Calculated properties

* interstitial H near the interface of HfSiO4 on Si(001), 7.6 Å into the amorphous HfSiO4 from interface 2, the lower (001) face of Si against HfSiO4, bonded to 1 O at charge +1, bonded to 1 Si at charge -1: TASK (remark: one site in one model; one charge is only metastable; the same calculation in HSE06 missed its lab check) transition level above valence band of Si (+1/-1) -0.03 eV
* near-interfacial O_i defect in the SiO2-on-Si(001) structure (model #3), 2.4 Å into the amorphous SiO2 from interface 1, bonded to 2 Si at charge 0, bonded to 2 Si at charge -2: HISS (remark: one site in one model; the defect moves or rebonds away from this site; its depth differs with its charge; the same calculation in HSE06 missed its lab check) transition level above valence band of Si (0/-1) 0.59 eV